DFT results

LaRh2As2 [I4/mmm] by DFT (r2SCAN) → density 8.60 g/cc, energy relative to competing phases 77 meV per atom, E_coh 5.10 eV per atom, density of states at the Fermi energy 0.90 per eV per atom
Lu12Pd7 [Im-3] by DFT (r2SCAN) → density 10.69 g/cc, E_coh 4.87 eV per atom, density of states at the Fermi energy 0.77 per eV per atom
LuCuTe2 [P2/m] by r2SCAN+rVV10 → density 7.71 g/cc, E_coh 4.39 eV per atom
K3ScBi2 [Ibam] by DFT (r2SCAN) → density 3.82 g/cc, energy relative to competing phases -50 meV per atom, E_coh 2.53 eV per atom
MnCo [Pm-3m] by DFT (r2SCAN) → density 8.25 g/cc, E_coh 4.10 eV per atom, density of states at the Fermi energy 0.74 per eV per atom
monoclinic double perovskite La2MnFeO6 by r2SCAN+U → density 6.59 g/cc
Cs2NaFeCl6 [R3m] by r2SCAN+U+rVV10 → density 3.34 g/cc
SrPtCd [Pnma] by DFT (r2SCAN) → density 9.01 g/cc, energy relative to competing phases -32 meV per atom, E_coh 3.60 eV per atom, density of states at the Fermi energy 0.34 per eV per atom
AgBa2O3 [Immm] by DFT (r2SCAN) → density 6.55 g/cc, energy relative to competing phases -44 meV per atom, E_coh 4.62 eV per atom
Ba2BeH6 [C2] by DFT (r2SCAN) → density 3.26 g/cc, E_coh 2.94 eV per atom
TiCuGe [Pnma] by r2SCAN+rVV10 → density 7.16 g/cc, energy relative to competing phases 22 meV per atom, E_coh 4.85 eV per atom, density of states at the Fermi energy 0.59 per eV per atom
LiPaO3 [P63/mmc] by DFT (r2SCAN) → density 7.96 g/cc, E_coh 6.66 eV per atom
Pa [R-3m] by optB86b-vdW → density 15.58 g/cc, density of states at the Fermi energy 2.11 per eV per atom; vs experiment: Pa (alpha, body-centred tetragonal, I4/mmm): density = 15.37 g/cm³
NiAs-type CrTe [P63/mmc] by DFT (r2SCAN) → density 6.28 g/cc, E_coh 3.25 eV per atom, density of states at the Fermi energy 0.38 per eV per atom
BaNi4O8 [R-3m] by r2SCAN+U → density 4.68 g/cc, energy relative to competing phases 41 meV per atom
As2TeSe2 [C2] by DFT (r2SCAN) → density 4.73 g/cc, energy relative to competing phases 7 meV per atom, E_coh 2.70 eV per atom